CdBi₂O₆ (C2/m, monoclinic) by MACE-MPA-0 (machine-learned potential) => Hill-averaged shear modulus G_H 32.35 GPa, Hill-averaged Young's modulus 86.28 GPa, Poisson's ratio (Hill) 0.334, longitudinal sound speed in the polycrystalline material 3.903 km/s, polycrystalline shear wave velocity 1.951 km/s, elastic Debye temperature θ_D 273.0 K
ScCr₅ (C2/m, monoclinic) by MACE-MPA-0 (machine-learned potential) => Hill-averaged shear modulus G_H 60.73 GPa, Hill-averaged Young's modulus 161.0 GPa, Poisson's ratio (Hill) 0.325, longitudinal sound speed in the polycrystalline material 6.041 km/s, polycrystalline shear wave velocity 3.074 km/s, elastic Debye temperature θ_D 434.7 K
MoPd8 (I4/mmm) by MACE-MPA-0 (machine-learned potential) => Hill-averaged shear modulus G_H 66.32 GPa, Hill-averaged Young's modulus 176.4 GPa, elastic stiffness constant C11 282.5 GPa, elastic stiffness constant C12 87.22 GPa, elastic stiffness constant C13 147.9 GPa, elastic stiffness constant C33 226.7 GPa
Al2SSeTe (Cm), on the lattice of Ga2SSeTe by DFT (r2SCAN) => Hill-averaged shear modulus G_H 20.14 GPa, Hill-averaged Young's modulus 49.64 GPa, Poisson's ratio (Hill) 0.232, longitudinal sound speed in the polycrystalline material 3.978 km/s, polycrystalline shear wave velocity 2.349 km/s
Cr₂Ni₃Ir₃ (Fmmm, orthorhombic) by PET-OMat-S (machine-learned potential) => Hill-averaged shear modulus G_H 128.7 GPa, Hill-averaged Young's modulus 328.2 GPa, Poisson's ratio (Hill) 0.275, longitudinal sound speed in the polycrystalline material 5.434 km/s, polycrystalline shear wave velocity 3.029 km/s, elastic Debye temperature θ_D 430.7 K
FeCu₂ (P2₁/m, monoclinic) by PET-OMat-S (machine-learned potential) (remark: not the ground state) => Hill-averaged shear modulus G_H 58.29 GPa, Hill-averaged Young's modulus 154.2 GPa, highest Γ-point phonon frequency of the simulation cell 262.6 1/cm, Poisson's ratio (Hill) 0.323, longitudinal sound speed in the polycrystalline material 5.101 km/s, polycrystalline shear wave velocity 2.608 km/s
Gd2Fe2O3Se2 (I4/mmm) by MACE-MPA-0 (machine-learned potential) => Hill-averaged shear modulus G_H 36.77 GPa, Hill-averaged Young's modulus 96.20 GPa, elastic stiffness constant C11 184.2 GPa, elastic stiffness constant C12 69.30 GPa, elastic stiffness constant C13 50.39 GPa, elastic stiffness constant C33 93.64 GPa
Co2PtPd (Pmmm) by EAM (force field) => Hill-averaged shear modulus G_H 66.19 GPa, Hill-averaged Young's modulus 180.6 GPa, Poisson's ratio (Hill) 0.365, longitudinal sound speed in the polycrystalline material 4.809 km/s, polycrystalline shear wave velocity 2.220 km/s, elastic Debye temperature θ_D 317.0 K